r2SCAN gives Ru3O8 [P21/c] a compression modulus of 137 GPa.
r2SCAN gives Ca2Y2MnFeZr2O12 [Cc] a compression modulus of 164 GPa.
r2SCAN+U predicts that Be4MnO5 [R3m] has a compression modulus of 189 GPa.
r2SCAN gives Sc2SbAs [R-3m] a compression modulus of 80 GPa.
r2SCAN gives ZrF4 [P21/c] a compression modulus of 102 GPa.
PBEsol gives Ir2ReO6 [P42/mnm] a compression modulus of 293 GPa.
r2SCAN+U gives NiTeO3 [Pnma] a compression modulus of 114 GPa.
r2SCAN gives LiMnSe2 [Pnnm] a compression modulus of 44 GPa.
r2SCAN gives YRuBO5 [P-1] a compression modulus of 175 GPa.
r2SCAN predicts that BaSrPb2Sn2 [P2/m] has a compression modulus of 35 GPa.
r2SCAN gives Li4IrO4 [I4/m] a compression modulus of 66 GPa.
r2SCAN+U gives MnV4O5 [C2/m] a compression modulus of 178 GPa.
r2SCAN+U predicts that TiTaO4 [P-421m] has a compression modulus of 226 GPa.
r2SCAN+U predicts that Cu2GaO4 [Imma] has a compression modulus of 191 GPa.
r2SCAN+U predicts that Mg10Mn9FeGe10O40 [R-3m] has a compression modulus of 175 GPa.
r2SCAN gives Ni11Ir [P-3m1] a compression modulus of 226 GPa.